Crystal; Theory; Remark; log10(k_f/s⁻¹) at 200 °C; log10(k_f/s⁻¹) at 300 °C; log10(k_f/s⁻¹) at 400 °C; log₁₀ of the backward rate constant k_b (s⁻¹) at 300 °C
cyclo[C(C)CCCCHCH](ads) → CC(C)CHCHCC(ads) on Ru(10-15); harmonic transition-state theory on optB88-vdW//rev-vdW-DF2; the same calculation in rev-vdW-DF2 missed its lab check on barriers; 5.3; 6.7; 7.7; -1.1